compound; system; method; remark; result
V_O in a-In-Zn-O (In:Zn = 1:5); E_F at the CBM, referenced to ½O2; HSE; "a learned potential made the glass; not checked against measurements"; standard deviation of the defect formation energy across sites (q = +2) 0.63 eV
bare Cu(111); "tetrakis(ethylmethylamido)hafnium adsorbed on a full inhibitor layer of acetylacetone (enol) (bound by Hacac → C5H7O2* + ½ H2; 2.7 per nm²), less one molecule per cell,, 1.48 nm² cell"; optB88-vdW//r2SCAN+rVV10; not checked against measurements; adsorption energy of the intact molecule, negative when bound -1.43 eV
gaseous CH3CHF; name: 1-fluoroethyl radical; ωB97M-V//ωB97X-D3(BJ); -; "C 2p component of the MO emptied upon vertical ionization 72 %; F 2p component of the MO emptied upon vertical ionization 12 %; H 1s component of the MO emptied upon vertical ionization 10 %; r.m.s. radius of the orbital that loses an electron on vertical ionisation 1.3 angstrom"
gas-phase negative ion formation via e⁻ + COS → CS⁻ + O; -; ωB97M-V//ωB97X-D3(BJ); not checked against measurements; thermochemical onset at 0 K 6.91 eV